Task: estimate the TASK result for Al2O3/GaN(0001) interface with a nearby nitrogen vacancy (d = 6.1 Å from interface 2 into GaN, (000-1) N-face of GaN abutting Al2O3, NN: 4 Ga) (remark: one site in one model; the same calculation in HSE06 missed its lab check).
Answer: defect transition level (+1/0) above EV of GaN 2.62 eV and defect transition level (0/-1) above EV of GaN 2.69 eV

Task: estimate the DFT-r2SCAN result for an N vacancy near the interface of SiO2 on GaN(1-100) (3.4 Å into the GaN from interface 2, at a site bonded to 4 Ga) (remark: one site in one model; a metastable level in HSE06; the same calculation in HSE06 missed its lab check).
Answer: defect transition level (+3/+2) above EV of GaN 0.03 eV

Task: estimate the TASK result for interstitial H near the interface of pseudomorphic Al0.25Ga0.75N on GaN(0001) (2.5 Å into the Al0.25Ga0.75N from interface 1, the Ga face, (0001), of GaN against Al0.25Ga0.75N, bonded to 1 Ga + 1 N at charge +1, bonded to 1 Al + 2 Ga at charge -1) (remark: one site in one model; its depth differs with its charge; the same calculation in HSE06 missed its lab check).
Answer: defect transition level (+1/-1) above EV of GaN 2.37 eV

Q: What does DFT-r2SCAN give for an N(Si)2(Ga) dangling-bond defect near the interfaces of Si3N4 with the polar faces of GaN (GaN(0001)/a-Si3N4, Ga face, interface 1, distance 1.1 Å into a-Si3N4) (remark: one site in one model; the same calculation in HSE06 missed its lab check)?
A: The defect transition level (0/-1) above EV of GaN is 1.14 eV.

Q: What does DFT-r2SCAN give for an N DB with three Ga back bonds near the Al2SiO5/(0001) GaN interface (1.2 Å deep in GaN, interface 2, N-face (000-1) GaN/Al2SiO5) (remark: one site in one model; the same calculation in HSE06 failed its lab check on Si and SiC)?
A: The defect transition level (0/-1) above EV of GaN is 0.84 eV.

Q: What does HISS give for an N DB with three Ga back bonds near the HfO2/(0001) GaN interface (1.2 Å deep in GaN, interface 2, N-face (000-1) GaN/HfO2) (remark: one site in one model; the same calculation in HSE06 failed its lab check on Si and SiC)?
A: The defect transition level (0/-1) above EV of GaN is 1.21 eV.